{"formula": "clean Cu2O(111) surface", "case": "surface Cu atom (bonded to O, and to O of the adsorbate; 0.6 Å below the adsorbate-free surface's top heavy atom) beside intact adsorbed iPrOH, adsorbed at a surface density of 0.81 × 10¹⁴ per cm²", "xc": "r²SCAN+rVV10", "remark": "another termination may be more stable; the surface is metastable, as it has a lower form; includes a rearrangement of the slab", "r(Cu-O) [Å]": 1.85, "surface–adsorbate Cu–O bond length [Å]": 1.91}